amorphous InGaZnO4, O atom (bonded to 3 Ga; 2.70 Å from the defect) at an O vacancy (charge +2; the missing O was bonded to 2 In and 1 Zn; nearest metals In at 2.2 Å, Ga at 2.4 Å, Zn at 2.7 Å, Ga at 3.0 Å and In at 3.0 Å) | r2SCAN (remark: not checked against measurements; a learned potential made the glass; without the cell's charged background, about 0.2 eV higher per unit of positive charge; with the core hole its sign may differ) | initial-state contribution to the O 1s binding energy shift from the average over O atoms in the defect-free film 0.33 eV | initial-state chemical shift of the O 1s XPS binding energy from the same atom's defect-free value -0.13 eV